Computed values

Compound; System; Functional; Remark; Nuclear quadrupole coupling constant C_Q of ¹⁷O [MHz]
low-density a-InGaZnO₄ (ρ = 4.75 g/cm³); "O atom (bonded to 2 In and 1 Ga; 2.63 Å from the defect) at an O vacancy (charge +2; the missing O was bonded to 2 In and 1 Ga; nearest metals Ga at 1.7 Å, In at 2.5 Å, In at 2.7 Å, Zn at 3.1 Å and In at 3.4 Å)"; LAK on r2SCAN geometries; "such values missed their lab check; a learned potential made the glass"; 4.71